{"formula": "Eu2AuGe", "sg": "Fm-3m", "case": "+2.25% shear strain between [001] and [110]", "xc": "PBEsol", "net spin moment [μB/atom]": 3.4}
{"formula": "ferrous sulfate (FeSO4)", "sg": "C2/c", "case": "in the CuSO4 lattice", "xc": "HSE06", "net spin moment [μB/atom]": 0.7}
{"formula": "manganese hexafluorotitanate (MnTiF6)", "sg": "Fm-3m", "case": "under biaxial strain of -1.5% in the (111) plane", "xc": "DD-r2SCANH", "net spin moment [μB/atom]": 0.6}
{"formula": "Fe3CoSi4", "sg": "R3", "case": "(0001) plane strained biaxially by +3.6%, remaining dimensions unchanged", "xc": "WC", "net spin moment [μB/atom]": 0.3}
{"formula": "VTl2F4", "sg": "I4/mmm", "xc": "r2SCAN", "net spin moment [μB/atom]": 0.4}
{"formula": "La2FeHgO6", "sg": "R3", "case": "43% unlike-species pairs, R3 ordering", "xc": "SOGGA11", "remark": "doubtful", "net spin moment [μB/atom]": 0.2}
{"formula": "SrFe7O12", "sg": "Im-3", "xc": "PBEsol", "net spin moment [μB/atom]": 0.7}
{"formula": "RbMoBr6", "sg": "R-3m", "xc": "PBEsol+SOC", "net spin moment [μB/atom]": 0.1}
{"formula": "Fe5Pt2", "sg": "C2/m", "case": "in the Fe5Co2 lattice", "xc": "PBEsol+SOC", "net spin moment [μB/atom]": 1.6}
{"formula": "Co3Pt2", "sg": "P-3m1", "case": "(0001) plane strained biaxially by +1.5%, remaining dimensions unchanged", "xc": "WC", "net spin moment [μB/atom]": 1.1}
{"formula": "NiBiF5", "sg": "C2/c", "case": "all spins aligned parallel", "xc": "BEEF-vdW", "net spin moment [μB/atom]": 0.3}
{"formula": "Eu2PBr", "sg": "R-3m", "xc": "HSE06", "net spin moment [μB/atom]": 3.5}
{"formula": "MoCo5", "sg": "Cmmm", "case": "under biaxial strain of -3% in the (100) plane", "xc": "PBEsol", "net spin moment [μB/atom]": 0.6}
{"formula": "MnFe2Pd2Ni7", "sg": "Pmm2", "case": "(001) plane strained biaxially by +3%, remaining dimensions unchanged", "xc": "vdW-DF", "net spin moment [μB/atom]": 1.2}
{"formula": "MnSnGe", "sg": "I4mm", "xc": "PBEsol", "net spin moment [μB/atom]": 0.8}
{"formula": "Mn3Co5", "sg": "Pmm2", "case": "+4.5% biaxial strain in the (001) plane", "xc": "PBEsol", "remark": "doubtful", "net spin moment [μB/atom]": 0.4}
{"formula": "BaTi2AlO6", "sg": "Cm", "case": "+1% uniaxial strain along [001]", "xc": "HSE06", "net spin moment [μB/atom]": 0.1}
{"formula": "RuWO5", "sg": "C2/c", "xc": "PBEsol", "net spin moment [μB/atom]": 0.1}
{"formula": "MgMnRu4Ga2", "sg": "P4/mmm", "case": "at 7.5 gigapascals", "xc": "LDA", "net spin moment [μB/atom]": 0.3}
{"formula": "Mg2FeTaN4", "sg": "P2/m", "xc": "BEEF-vdW", "remark": "not the ground state", "net spin moment [μB/atom]": 0.0}
{"formula": "Pb3Fe2O4Cl2", "sg": "I4/mmm", "xc": "HSE06", "net spin moment [μB/atom]": 0.7}
{"formula": "Mn2CoSi", "sg": "F-43m", "xc": "LDA", "remark": "doubtful", "net spin moment [μB/atom]": 0.7}
{"formula": "VInO3", "sg": "P63/mmc", "case": "in the VGaO3 lattice", "xc": "r2SCAN+rVV10", "net spin moment [μB/atom]": 0.4}
{"formula": "IrCo3Ni", "sg": "Imm2", "case": "under biaxial strain of -1% in the (010) plane", "xc": "PBEsol", "net spin moment [μB/atom]": 0.0}
{"formula": "Ti2MnF9", "sg": "P-3m1", "xc": "HSE12", "net spin moment [μB/atom]": 0.5}
{"formula": "HfMnIr2", "sg": "Fm-3m", "xc": "r2SCAN", "net spin moment [μB/atom]": 1.3}
{"formula": "WCo4Rh4", "sg": "Cm", "case": "(100) plane strained biaxially by +2%, remaining dimensions unchanged", "xc": "PBEsol", "net spin moment [μB/atom]": 0.7}
{"formula": "Na2MnF6", "sg": "P-31m", "case": "spins ferromagnetic", "xc": "PBEsol+SOC", "net spin moment [μB/atom]": 0.3}
{"formula": "tetragonal rutile vanadium dioxide", "case": "+2.4% strain applied along the [110] axis", "xc": "OFR2", "net spin moment [μB/atom]": 0.3}
{"formula": "TaMnIr6", "sg": "P4/mmm", "case": "spins parallel", "xc": "MGGAC", "net spin moment [μB/atom]": 0.4}
{"formula": "Pb2MnTe4", "sg": "R-3m", "xc": "LDA", "net spin moment [μB/atom]": 0.5}
{"formula": "MnAl2Ge", "sg": "Cmcm", "case": "AFM stacking of FM (100) layers", "xc": "MS1", "net spin moment [μB/atom]": 0.0}